First-principles data

hexagonal Eu7Cl2F12 [P-6, hexagonal]
functional: r2SCAN meta-GGA
rms displacement along one axis at 0 K (Eu): 0.036 Å
rms displacement along one axis at 0 K (Cl): 0.057 Å
rms displacement along one axis at 0 K (F): 0.064 Å

orthorhombic Y3O4Br [Cmcm, orthorhombic]
functional: r2SCAN meta-GGA
rms displacement along one axis at 0 K (Y): 0.035 Å
rms displacement along one axis at 0 K (O): 0.056 Å
rms displacement along one axis at 0 K (Br): 0.052 Å